DFT results

| crystal | space group | functional | density of states effective mass for electrons [m_e] | conduction-band effective DOS at 300 K [cm^-3] | energy offset of the second conduction band from the first [eV] | mh* [m_e] | mdh* [m_e] | valence-band effective DOS at 300 K [cm^-3] |
|---|---|---|---|---|---|---|---|---|
| C₂₆H₂₂O₁₀ | P-1, #2 | r2SCAN+rVV10 | 6.5 | 4.2e+20 | 0.57 | 7.6 | 6.8 | 4.5e+20 |